Computed values

PBEsol+DMFT predicts that the (10-10) surface of TiCrAs (P-62m) (17.0 Å film) has a largest lasting moment of a d shell in the paramagnet of 2.963 μB and a largest instantaneous moment of a d shell of 3.367 μB.
PBEsol+DMFT gives GeCu2O4 (Fddd) (remark: not the ground state) a largest lasting moment of a d shell in the paramagnet of 0.867 μB and a largest instantaneous moment of a d shell of 0.944 μB.
PBEsol+DMFT predicts that vanadium-site Mo in C1 N2 V1 Zr2 (P3m1) (1 in 4) has a largest lasting moment of a d shell in the paramagnet of 0.369 μB and a largest instantaneous moment of a d shell of 1.817 μB.
PBEsol+DMFT gives a two-dimensional crystal of I2 S2 Ti1 (C2/m) (2 layers) a largest lasting moment of a d shell in the paramagnet of 0.000 μB and a largest instantaneous moment of a d shell of 1.452 μB.
PBEsol+DMFT predicts that Cr1 Fe4 Ir4 (I4/mmm) has a largest lasting moment of a d shell in the paramagnet of 1.573 μB, a largest instantaneous moment of a d shell of 2.329 μB and a mass enhancement of the quasiparticles of 2.866.
PBEsol+DMFT gives a (110) slab of Co1 Hf1 Ru1 Zr1 (F4̄3m) (4.5 Å film) a largest lasting moment of a d shell in the paramagnet of 0.197 μB, a largest instantaneous moment of a d shell of 1.482 μB and a mass enhancement of the quasiparticles of 1.184.
PBEsol+DMFT predicts that the (111) surface of L12 Mn3Sb (Pm-3m) (8.7 Å film) has a largest lasting moment of a d shell in the paramagnet of 3.536 μB and a largest instantaneous moment of a d shell of 3.677 μB.
PBEsol+DMFT gives Rh-site Mo in L12 TaRh₃ (Pm3̄m) (1 in 24) a largest lasting moment of a d shell in the paramagnet of 0.203 μB and a largest instantaneous moment of a d shell of 1.737 μB.
PBEsol+DMFT gives Co2Pt2Cu (Imm2) a largest lasting moment of a d shell in the paramagnet of 1.437 μB, a largest instantaneous moment of a d shell of 1.834 μB and a mass enhancement of the quasiparticles of 3.372.
PBEsol+DMFT predicts that a neutral vacant Cd site in Cd4 Fe1 O1 Se4 (I4̄) (30-atom cell) has a largest lasting moment of a d shell in the paramagnet of 3.452 μB and a largest instantaneous moment of a d shell of 3.523 μB.
PBEsol+DMFT predicts that Heusler Mn₂VAl has a largest lasting moment of a d shell in the paramagnet of 0.891 μB, a largest instantaneous moment of a d shell of 2.143 μB and a mass enhancement of the quasiparticles of 2.019.
PBEsol+DMFT gives Pd substituting for Y (15-fold site) in Y5Si3 (P63/mcm) (1 in 20) a largest lasting moment of a d shell in the paramagnet of 0.027 μB and a largest instantaneous moment of a d shell of 0.731 μB.
PBEsol+DMFT gives a neutral Te vacancy in VPt2Se4Te2 (C2/m) (27-atom cell) a largest lasting moment of a d shell in the paramagnet of 2.109 μB and a largest instantaneous moment of a d shell of 2.536 μB.
PBEsol+DMFT predicts that a (101̄0) slab of Ni2 Pt1 Zn3 Zr3 (P6̄2m) (6.0 Å film) has a largest lasting moment of a d shell in the paramagnet of 0.067 μB, a largest instantaneous moment of a d shell of 1.016 μB and a mass enhancement of the quasiparticles of 1.050.
PBEsol+DMFT gives Ag1 Cu1 Fe2 O4 (P6̄m2) a largest lasting moment of a d shell in the paramagnet of 4.734 μB and a largest instantaneous moment of a d shell of 4.759 μB.
PBEsol+DMFT predicts that Ru-site Mo (site 4 of 5) in Co3 Ru5 (P3m1) (20% Mo) has a largest lasting moment of a d shell in the paramagnet of 0.686 μB and a largest instantaneous moment of a d shell of 1.756 μB.
PBEsol+DMFT predicts that a neutral vacant vanadium site (site 1 of 3) in Hf1 O8 V3 (Cm) (36-atom cell) has a largest lasting moment of a d shell in the paramagnet of 1.012 μB and a largest instantaneous moment of a d shell of 1.605 μB.
PBEsol+DMFT gives neutral Pt on the Zr site in Mn1 Pt2 Zr1 (P4/mmm) (32-atom cell) a largest lasting moment of a d shell in the paramagnet of 3.529 μB and a largest instantaneous moment of a d shell of 3.688 μB.
PBEsol+DMFT predicts that Bi-site Pd (site 2 of 2) in Bi2 O4 Sr1 (C2/m) (25% Pd) has a largest lasting moment of a d shell in the paramagnet of 0.393 μB and a largest instantaneous moment of a d shell of 1.046 μB.
PBEsol+DMFT predicts that W-site Bi (site 1 of 4) in C1 N3 Nb2 W2 (P3m1) (25% Bi) has a largest lasting moment of a d shell in the paramagnet of 0.051 μB and a largest instantaneous moment of a d shell of 1.628 μB.
PBEsol+DMFT predicts that B1 La1 N1 Rh1 (P4/nmm) has a largest lasting moment of a d shell in the paramagnet of 0.030 μB, a largest instantaneous moment of a d shell of 1.222 μB and a mass enhancement of the quasiparticles of 1.024.
PBEsol+DMFT gives a (010) slab of Fe1 Li1 O6 Pb2 (about 8 Å thick (on the ordered crystal's own axes), with Hf for the outermost Pb) a largest lasting moment of a d shell in the paramagnet of 3.788 μB and a largest instantaneous moment of a d shell of 3.927 μB.
PBEsol+DMFT predicts that Cr1 P2 Ru1 (Pmc2₁) has a largest lasting moment of a d shell in the paramagnet of 0.710 μB, a largest instantaneous moment of a d shell of 2.028 μB and a mass enhancement of the quasiparticles of 1.663.
PBEsol+DMFT predicts that S-site Cr in gallium monosulfide (R3̄m) (12.5% Cr) has a largest lasting moment of a d shell in the paramagnet of 4.428 μB and a largest instantaneous moment of a d shell of 4.501 μB.
PBEsol+DMFT predicts that a (100) slab of lanthanum vanadium trioxide (about 8 Å thick) (remark: not the ground state) has a largest lasting moment of a d shell in the paramagnet of 1.889 μB and a largest instantaneous moment of a d shell of 2.127 μB.
PBEsol+DMFT gives Li1 O6 Ru2 Sc1 (Pmc2₁) a largest lasting moment of a d shell in the paramagnet of 1.070 μB, a largest instantaneous moment of a d shell of 1.826 μB and a mass enhancement of the quasiparticles of 2.232.
PBEsol+DMFT predicts that Ag1 Ca1 Cu2 Ni2 (Imm2) has a largest lasting moment of a d shell in the paramagnet of 0.191 μB, a largest instantaneous moment of a d shell of 0.950 μB and a mass enhancement of the quasiparticles of 1.614.
PBEsol+DMFT gives Ba1 Fe2 O9 Sn1 Sr2 (P3̄m1) a largest lasting moment of a d shell in the paramagnet of 3.827 μB and a largest instantaneous moment of a d shell of 3.981 μB.
PBEsol+DMFT gives Ca3 Fe3 O14 Sb1 Si2 (P321) (remark: not the ground state) a largest lasting moment of a d shell in the paramagnet of 4.700 μB and a largest instantaneous moment of a d shell of 4.728 μB.
PBEsol+DMFT gives Rh3 S8 (R3̄) a largest lasting moment of a d shell in the paramagnet of 0.125 μB, a largest instantaneous moment of a d shell of 1.209 μB and a mass enhancement of the quasiparticles of 1.151.
PBEsol+DMFT predicts that Pd1 Pt3 V2 (Cmmm) has a largest lasting moment of a d shell in the paramagnet of 0.733 μB, a largest instantaneous moment of a d shell of 2.007 μB and a mass enhancement of the quasiparticles of 1.530.
PBEsol+DMFT gives neutral Se on the Al site in Al1 Cr1 Se3 (Cmc2₁) (30-atom cell) a largest lasting moment of a d shell in the paramagnet of 3.272 μB and a largest instantaneous moment of a d shell of 3.467 μB.